Computed values

Compound; Symmetry; System; Theory; Result
Au1 Ti1 Zr2; P4/mmm; on the lattice of Zr2TiCu; HSE06; theoretical band gap 0.0 eV
O12 Sc6 W1; R-3; on the lattice of Ti6WO12; HSE06; theoretical band gap 4.7 eV
Al1 Cu1 W1; P3_112; -; mBEEF; electronic DOS in a window of about ±0.2 eV centered on the Fermi energy 0.573 states/eV per atom
Mn2 S6 Ta1; C2/m; -; optB86b-vdW; theoretical band gap 0.0 eV